Crystal  Space group  Case  Theory  Remark  Result
3C-SiC (F-43m) with Tl on 1.56% of the C sites (7.6×10²⁰ cm⁻³)  -  periodic array of neutral dopants, at the undoped r2SCAN lattice, no spin-orbit coupling  TASK on r2SCAN geometries  not checked against measurements  magnetic moment per dopant 1.02 μB; magnetic moment on Tl 0.23 μB; magnetic moment on Tl's neighbors 0.19 μB
hydroxylated monoclinic HfO₂(1̄11) slab carrying 2.3 bridging and 2.3 terminal OH groups per square nanometer  -  band of the O-H stretch of weakly hydrogen-bonded OH bonded to two Hf (one mode per cell) at the reacting site after the step O-H* + SiH3(NSi2H6) → O-SiH3* + disilazane, 1.3 nm² cell  DFT (PBEsol)  the product may have lower forms  mean length of the stretching bonds 0.989 Å
gaseous RuOBr  -  name: bromooxoruthenium  binary-encounter-Bethe (BEB) theory on Hartree-Fock orbitals with an ωB97M-V threshold  not checked against measurements; its ionization threshold is unsure; a ground state's spin is unsure  electron-impact ionization rate coefficient (Maxwellian electrons, kT = 2 eV) 3.3e-16 m³/s
Al(CH₂CHCH₂)(C₂H₅)₂* dissociation to Al(C₂H₅)₂* + CH₂CHCH₂* on NiAl(100)-Al  -  -  harmonic transition-state theory on r2SCAN+rVV10//rev-vdW-DF2  the same calculation in rev-vdW-DF2 missed its lab check on barriers  log10 of the forward rate constant in s⁻¹ (200 °C) 13.0; log10 of the forward rate constant in s⁻¹ (300 °C) 13.1; log10 of the forward rate constant in s⁻¹ (400 °C) 13.1; log10 of the backward rate constant in s⁻¹ (300 °C, per site at unit coverages) 6.4; log10 of the reaction probability per collision from the gas (300 °C) 0.0
otherwise clean Si(001)-2×1  -  reaction AsH* → As* + H* (decomposition of an adsorbed fragment; the group's H moves to a surface Si atom that is two bonds from its site) bridging the two atoms of one dimer (Si and Si), 2.36 nm² cell  HSE06-D3(BJ)//r2SCAN+rVV10  r2SCAN+rVV10 missed its lab check on barriers; a spin crossing wasn't calculated; the path was followed in a higher electronic state  activation barrier 0.80 eV
non-crystalline In-Ga oxide of metal composition In:Ga = 3:1  -  O atom (bonded to 3 In and 1 Ga at 1.86 to 2.39 Å), defect-free, quenched sample 7  r2SCAN meta-GGA  such values missed their lab check; a learned potential made the glass  quadrupole coupling C_Q of ¹⁷O -4.02 MHz; field-gradient asymmetry η 0.39
amorphous SiO₂ with 4.1 OH/nm²  -  band of the antisymmetric Si-O stretch of O bonded to two Si (one mode per cell) at the reacting site before the step O-H* + O-Si(nPr)Cl2* → (O)2Si(nPr)Cl* + HCl (earlier: Si(nPr)Cl3 binds at O-H and loses Cl as HCl), 1.5 nm² cell  r2SCAN+rVV10  one small patch, and a learned potential made the glass  mean length of the stretching bonds 1.625 Å; Cartesian force constant between the bond's two atoms (along the bond) 24.8 eV/Å²
wurtzite GaN  P63mc  Mn on Ga's site next to P on N's site, charge +2, spin 1, about C3v symmetry, nucleus: Ga with 4 N at 1.93 to 1.95 Å, 5.77 Å from the atom with the most spin, mean of 6 alike  DD-PBE0 on HSE06 geometries  the isotropic part lacks core polarization  isotropic ⁶⁹Ga hyperfine coupling a 2.03 MHz; axial ⁶⁹Ga hyperfine coupling b (A∥ = a + 2b) 0.17 MHz
MoSi₂  I4/mmm  vacancy-assisted iridium migration, starting from Ir on Si's site and a vacancy of Si, whose lowest pair has Ir moved to Mo's site  r2SCAN meta-GGA  not checked against measurements; may not be converged with the cell's size; the host rearranges differently round the pair and the lone vacancy  solute-vacancy binding energy (positive if they attract) 1.46 eV
the gas-phase ligand exchange VCl4 + Si2H6 → VHCl3 + SiH3SiH2Cl  -  -  ωB97X-D3(BJ)  -  V-H distance (new bond in the first product) 1.58 Å; V-H Mayer bond order (new bond in the first product) 0.96; Hirshfeld charge on the V in the first product 0.35 e; Si-Cl distance (new bond in the second product) 2.06 Å; Si-Cl Mayer bond order (new bond in the second product) 1.11; Hirshfeld charge on the Si at the reaction site in the second product 0.25 e
Ba-site co-substituted BaTiO₃ perovskite (1 La + 1 Na, 8-f.u. cell)  -  lowest arrangement found, stress-free, space group Cm, pseudocubic axes a ≤ b ≤ c  DFT-LDA  not checked against measurements  lattice constant a 3.909 Å; lattice constant b 3.924 Å; lattice constant c 3.924 Å; volume per formula unit 60.17 Å³; mean bond angle at the anions that join octahedra 174.3 degrees; largest deviation of a cell angle from 90° 0.1 degrees
rupture of the Si–N linkage upon HF₂⁻ attack on SiF₃–N(SiH₃)₂ (a molecular model of silicon nitride) in aqueous media  -  6 further explicit waters, etchant at 1 mol/L, associative path  LC-ωPBE-D3(BJ)/SMD//B3LYP-D4  this method missed its lab check  Gibbs energy of the fourth transition state relative to the separated reactants (Si-N breaks, 25 °C) -37.6 kJ/mol; Gibbs energy of the product complex relative to the separated reactants (25 °C) -55.6 kJ/mol
Se₂W  P6₃/mmc  2H polytype, in shear on (10-10) along [-12-10], other stresses relaxed  r2SCAN+rVV10  -  gap between the layers (at 0% shear strain) 3.254 Å; gap between the layers (at 1.4% shear strain) 3.254 Å; gap between the layers (at 3.5% shear strain) 3.254 Å; gap between the layers (at 7% shear strain) 3.250 Å; gap between the layers (at 10.5% shear strain) 3.243 Å; gap between the layers (at 14% shear strain) 3.237 Å
B₂Ti  P6/mmm  manganese atom occupying a boron lattice site (MnB)  r2SCAN meta-GGA  not checked against measurements; may not be converged with the cell's size  solution energy (against bulk Mn and bulk B) 6.12 eV
chlorinated α-Al2O3(0001), with 5.1 terminal Cl and 5.1 bridging OH per nm²  -  reaction O-H* + HfCl4 → O-HfCl3* + HCl (first ligand exchange), 1.37 nm² cell  RPBE//r2SCAN+rVV10  r2SCAN+rVV10 missed its lab check on barriers  activation barrier (from the adsorbed state) 2.95 eV; transition-state energy (relative to the separated reactants) 3.90 eV; reverse barrier (from an intermediate) 0.48 eV
amorphous In-Ga-Zn oxide (In:Ga:Zn = 4:1:1)  -  O atom (neighbours In at 2.09 Å (which has 5 O), In at 2.10 Å (5 O), In at 2.13 Å (5 O), In at 2.26 Å (5 O); 2.72 Å from the defect) at an O vacancy (charge 0; the missing O was bonded to 3 In and 2 Zn; nearest metals In at 1.5 Å, In at 2.3 Å, In at 2.4 Å, Zn at 2.4 Å and Zn at 2.5 Å), 1 eV broadening, energy scale calibrated to ZnO's measured peak  r2SCAN with a full core hole  not checked against measurements; a learned potential made the glass  peak cross-section of the O K-edge absorption (1st of 3 peaks) 1.11 Mb; peak cross-section of the O K-edge absorption (2nd of 3 peaks) 0.89 Mb; peak cross-section of the O K-edge absorption (3rd of 3 peaks) 0.35 Mb
reaction Rh(CH2CHCH2)(CO)2(g) + 17/6 O3(g) → Rh(s) + 3 CO2(g) + 2 CO(g) + 5/2 H2O(g)  -  -  r2SCAN+rVV10//rev-vdW-DF2  this method missed its lab check, putting depositions too far uphill  electronic reaction energy -21.73 eV; reaction free energy with each gas at 1 bar (200 °C) -23.98 eV; reaction free energy with each gas at 1 bar (300 °C) -24.46 eV; reaction free energy with each gas at 1 bar (400 °C) -24.93 eV
HCl-treated bixbyite In₂O₃(111) (bare before treatment, 6.8 HCl/nm² adsorbed)  -  removal of one surface atom as InCl3(g), 1.78 nm² cell  HSE06//r2SCAN+rVV10  not checked against measurements; a rebuilt layer, which a real surface needn't reach; an upper bound  removal energy (at the easiest site found, with any ligands taken from the surface) 1.39 eV
hydroxyl-terminated wurtzite ZnO(0001) with bridging OH at a surface density of 5.6 nm⁻²  -  surface Zn atom (bonded to 4 O; 1.2 Å below the adsorbate-free surface's top heavy atom; one of 2 alike) beside the adsorbed product of the step O-H* + O-InMe2* → (O)2InMe* + CH4 (earlier: InMe3 binds at O-H and loses Me as CH4), coverage 0.92 per nm²  PBEsol ΔSCF on r2SCAN+rVV10 geometries  its lab check passed, but had no case like this; the slab has an unscreened polarization field; the slab's own field lowers the top's lines by roughly 0.2 eV against the substrate's; its calibration, in a metal, may not carry over; the product may have lower forms  core-level Zn 2p3/2 binding energy (from the vacuum level of the adsorbate-free surface, calibrated to one measured line) 1024.46 eV
amorphous Ga-Zn oxide (Ga:Zn = 2:1)  -  Ga atom (bonded to 4 O at 1.83 to 1.84 Å), defect-free, quenched sample 8  HSE06 on r2SCAN geometries  such values missed their lab check; a learned potential made the glass  quadrupole coupling C_Q of ⁷¹Ga -5.6 MHz
a single Ag adatom at a close-packed step of V(110)  -  -  transition-state theory on PBEsol  the same calculation in r2SCAN+rVV10 missed its lab check on barriers  rate per path of hopping along the step's foot (25 °C) 6.6e+08 s⁻¹; rate per path of hopping along the step's foot (100 °C) 3.2e+09 s⁻¹; rate per path of hopping along the step's foot (250 °C) 1.9e+10 s⁻¹; rate per path of hopping along the step's foot (400 °C) 5e+10 s⁻¹
niobium (110) surface, bare before adsorption, with 1.1 × 10¹⁴ H atoms/cm² adsorbed  -  0.92 nm² cell  r2SCAN+rVV10  from a provisional projection  mean H-Nb ICOHP (added H bonded to 3 Nb) -1.66 eV; mean H-Nb bond order ICOBI (added H bonded to 3 Nb) 0.25
Te-doped Si₃Ge (P-4m2, 1.04% of Si sites substituted, 3.8×10²⁰ cm⁻³)  -  ordered alloy, periodic array of neutral dopants, site beside 2 Si and 2 Ge, at the undoped r2SCAN lattice, site symmetry mm2, no spin-orbit coupling  TASK on r2SCAN geometries  the same calculation in HSE06 missed its lab check; another form is close in energy, and other methods may prefer it; the sampled k-points may miss some valleys  optical effective mass (undoped host with as many electrons in jellium) 0.430 m_e; unscreened plasma energy (undoped host with as many electrons in jellium) 1.55 eV
the gas-phase abstraction Zn(CH3)2 + O → Zn(CH2)(CH3) + OH  -  -  ωB97X-D3(BJ)  -  Hirshfeld charge on the Zn in the first product 0.46 e; O-H distance (new bond in the second product) 0.98 Å; O-H Mayer bond order (new bond in the second product) 0.99; Hirshfeld charge on the O in the second product -0.17 e
wurtzite AlN  P6₃mc  sulfur-titanium pair (SN–TiAl), charge 0, spin 1, about C3v symmetry, nucleus: S with 3 Al at 2.20 Å and 1 Ti at 2.35 Å, part of the defect, 2.35 Å from the atom with the most spin  HSE06 hybrid DFT  the isotropic part lacks core polarization  principal ³³S hyperfine value (smallest in size) -9.46 MHz; principal ³³S hyperfine value (middle in size) -9.46 MHz; principal ³³S hyperfine value (largest in size) -10.4 MHz
intermediate complex in the ligand exchange TaHI₄ + BH₃ → TaH₂I₃ + BH₂I in the gas phase  -  singlet, with both the old and the new bonds  r2SCAN-D4//ωB97X-D3(BJ)  not checked against measurements  enthalpy at 298 K relative to the separated reactants -82.9 kJ/mol
MFM capacitor at V = 0 (film: Pca21 Hf₀.₅Zr₀.₅O₂ (001), both electrodes: TiN (111) with Ti termination)  -  8 cation planes thick, ordered alloy, rock-salt TiN strained to fit the film, abrupt single-domain model, polarization counted from cubic fluorite, with Y in place of all the outermost cations and 1/2 O removed for each outermost cation at its top interface, polarized away from the top interface, planes counted from the interface that the polarization points away from  r2SCAN+rVV10  not checked against measurements; the film became distorted at an interface  mean cation Bader charge in cation plane 7 2.54 e; mean cation Bader charge in cation plane 8 1.99 e
Mo  Im3̄m  ordered alloy with Bi substituting for 1 of 16 Mo atoms, neutral Mo15Bi cell of symmetry Pm-3m, in tension along [100], other stresses relaxed  RPBE  not checked against measurements; earlier instabilities weren't tested  ideal tensile strength (first peak of the true stress) 18.8 GPa; engineering tensile strain at the peak stress 12.5 %; change in the ideal tensile strength from the pure host's -31.4 %
N(SiH3)3/bare Ni(111)  -  coverage 1.20 per nm², intact  r2SCAN+rVV10  at best metastable, as a reacted form is lower in r2SCAN+rVV10  net Bader charge on the adsorbate 0.13 e; work function change on adsorption -0.63 eV; magnitude of the adsorbate's Hirshfeld spin moment 0.09 μB
AlOs  Pm3̄m  vacancy-assisted tungsten migration, starting from W on Os's site and a vacancy of Os, whose lowest pair has W moved to Al's site, rich limits set by the pure elements or spontaneous vacancies, ignoring other compounds  PBEsol on r2SCAN geometries  the same calculation in r2SCAN missed its lab check; may not be converged with the cell's size; an upper bound; diffusion in real samples may be far faster  activation energy of diffusion with equilibrium vacancies (Os-rich) 4.09 eV; activation energy of diffusion with equilibrium vacancies (Al-rich) 3.39 eV
Zr atom occupying an Ni site in amorphous Ni₅₀Ta₅₀  -  mean over sites  PBEsol on r2SCAN geometries  not checked against measurements; a learned potential made the glass; only 2 sites gave a value  substitution energy (against bulk Zr and bulk Ni) 1.23 eV
bare W(110)  -  surface W atom (bonded to H and 10 W; level with the adsorbate-free surface's top heavy atom; one of 2 alike) beside the adsorbed product of the step C5H5* → C5H4* + H* (earlier: Cp is adsorbed alone), coverage 0.88 per nm²  RPBE ΔSCF on r2SCAN+rVV10 geometries  its lab check passed, but had no case like this; the product may have lower forms  core-level W 4f7/2 binding energy (from the Fermi level, calibrated to one measured line) 31.20 eV; core-level W 4f7/2 binding-energy shift (relative to the substrate's own line) -0.19 eV